compound  system  method  remark  O 1s core-level shift relative to the same atom in the defect-free structure [eV]
a-Al₂O₃/a-InGa₃Zn₂O₈ stack  O atom (bonded to 1 Ga at 1.84 Å and 2 Zn at 1.89 to 1.92 Å; 2.7 Å from the defect's centre; 1.4 Å into the amorphous InGa3Zn2O8 from the interface) at a Ga vacancy with added H (charge -2; 1.6 Å into the amorphous InGa3Zn2O8 from the interface) in a stack  HSE06 ΔSCF  atoms' shifts narrowly missed their lab check; one small model of the interface; includes a wider rearrangement of the stack; atoms move off their sites  -1.05